crystal; symmetry; system; functional; CBM depth below vacuum [eV]; experiment
RbTlTe; Pnma; (010) surface, 10.2 Å film; GGA-PBEsol; 2.5; -
GeHfO4; Cmmm; (100) surface, 9.8 Å film; WC; 7.2; -
cubic gallium(III) nitride(110) surface; -; 6.4 Å thick film; MS2; 4.1; GaN (P63mc): electron affinity 4.1 eV (n-type)
Ga2AlP3(11-20) surface; #156; 5.7 Å thick film; HSE06@PBE; 4.9; -